At the GGA-PBE level, BaLi4 (space group I4/mmm) shows a ΔHf of 0.0 eV/atom.
According to r2SCAN meta-GGA, CoS4TiV (space group Imma) has a ΔHf of -1.2 eV/atom.
According to r2SCAN meta-GGA, BBaF3O (space group Ama2) has a ΔHf of -3.5 eV/atom.
According to r2SCAN+U+rVV10, HNiO2 (space group Cm) has a ΔHf of -1.0 eV/atom. Experiment gives HNiO2 (phase not stated) a formation enthalpy of -391.2 kJ/mol (298 K).
At the r2SCAN meta-GGA level, Cs2Sr(O2)2 (space group Fddd) shows a ΔHf of -1.6 eV/atom.
At the r2SCAN meta-GGA level, BeCr2Se4 (space group Fd-3m) shows a ΔHf of -0.9 eV/atom.
According to r2SCAN+rVV10, Mn5Ni6P6 (space group I4/mmm) has a ΔHf of -0.6 eV/atom.
At the r2SCAN meta-GGA level, Hf2Ni2Sn (space group P4/mbm) shows a ΔHf of -0.6 eV/atom.
According to r2SCAN+rVV10, InTe (space group Fm-3m) has a ΔHf of -0.4 eV/atom. As measured, InTe (I4/mcm) has a formation enthalpy of -17.2 kcal/mol (298 K).
At the r2SCAN meta-GGA level, MgO6PoSr2 (space group R3) shows a ΔHf of -2.2 eV/atom.
At the GGA-PBE level, CsHgSe3Y (space group Cmcm) shows a ΔHf of -1.3 eV/atom.
According to HSEsol, As2Be4Na2Si (space group I4/mmm) has a ΔHf of -0.2 eV/atom.